Simulation summary

formula & space group & method & remark & energy of mixing from Ca8N4Se and Sr8N4Se in the F-43m structure [meV/atom] \\
\hline
Sr$_3$Ca$_5$N$_4$Se & Cm & DFT (PBEsol) & doubtful: the cell and its end members may not have kept one structure & -15.62 \\